{"formula": "PtTiS₄", "sg": "P2/m", "xc": "r2SCAN+rVV10", "5d orbital population per Pt atom (occupied states)": 8.2, "occupied Pt 5d band center relative to the valence band maximum [eV]": -4.26, "3d orbital population per Ti atom (occupied states)": 2.5, "occupied Ti 3d band center relative to the valence band maximum [eV]": -3.16, "3p orbital population per S atom (occupied states)": 4.5, "occupied S 3p band center relative to the valence band maximum [eV]": -3.04}
{"formula": "Ca3Rh2Cu", "sg": "P4/mmm", "xc": "DFT (r2SCAN)", "4d orbital population per Rh atom (occupied states)": 9.0, "DOS-weighted average of E − EF over occupied Rh 4d states [eV]": -1.50, "3d orbital population per Cu atom (occupied states)": 9.9, "DOS-weighted average of E − EF over occupied Cu 3d states [eV]": -2.70}
{"formula": "Sr3PtAu", "sg": "Cmmm", "xc": "DFT (r2SCAN)", "5d orbital population per Pt atom (occupied states)": 9.6, "DOS-weighted average of E − EF over occupied Pt 5d states [eV]": -2.81, "5d orbital population per Au atom (occupied states)": 9.9, "DOS-weighted average of E − EF over occupied Au 5d states [eV]": -4.32}
{"formula": "HfCrGa5", "sg": "P4/mmm", "xc": "DFT (r2SCAN)", "4p orbital population per Ga atom (occupied states)": 2.0, "DOS-weighted average of E − EF over occupied Ga 4p states [eV]": -3.98}